First-principles data

| crystal | symmetry | case | functional | remark | result |
|---|---|---|---|---|---|
| ZrNbV4 | F-43m | - | GGA-PBEsol | - | DOS within ~0.2 eV of EF 1.720 states/eV per atom |
| Al5GaAs6 | P-4m2 | constrained to the GaAl5P6 lattice | HSE | - | computed band gap 1.9 eV |
| ordered ZnS0.5Se0.5 | I-42d | ε_biax = +1% in the (110) plane | GGA-PBEsol | - | volume per atom 21 A^3/atom |
| Sn2TiZrHf4 | I4/mmm | - | PET-OMat-S (machine-learned potential) | - | E_f -0.3 eV atom⁻¹ |
| LiO8 | C2 | - | HSEsol | - | computed band gap 0.0 eV |
| Si5CGe4 | R3m | - | HSE | - | volume per atom 19 A^3/atom |
| Al2InB2As5 | R3m | under +2.25% shear between [11-20] and [0001] | DFT-LDA | - | ΔE vs. the undeformed cell 1.215 meV atom⁻¹; shear stress 0.882 GPa |
| CdSr2O3 | Immm | - | HSE | - | E_f -2.2 eV atom⁻¹ |
| InAl3AsBi3 | R3m | on the lattice of InAl3AsSb3 | GGA-PBEsol | - | DOS within ~0.2 eV of EF 0.087 states/eV per atom |
| CrAu4 | C2/m | - | HSEsol | - | volume per atom 17 A^3/atom |
| Ga3BiS2Te4 | R3m | - | r²SCAN+D3(BJ)-ATM+SOC | - | computed band gap 0.0 eV |
| AlCuTi2 | Amm2 | - | HSE | - | volume per atom 16 A^3/atom |
| TiTe3 | P21/m | at 2 gigapascals | HSE06+D3(BJ) | - | DOS within ~0.2 eV of EF 0.225 states/eV per atom |
| NaLiTa2S4 | P-3m1 | - | GGA-PBEsol | - | second-order elastic constant C13 42.39 GPa; second-order elastic constant C33 141.7 GPa; second-order elastic constant C44 48.84 GPa; Poisson's ratio (Voigt–Reuss–Hill average) 0.226; vL (polycrystal) 5.056 km s⁻¹; shear sound speed (polycrystalline) 3.010 km s⁻¹ |
| La3N2S | C2/m | - | r²SCAN+SOC | - | DOS within ~0.4 eV of EF 0.252 states/eV per atom |
| SrGaAlTeSe3 | Aem2 | - | r²SCAN+D3(BJ)-ATM+SOC | doubtful: it includes the strain energy of another functional's geometry | E_f -1.2 eV atom⁻¹ |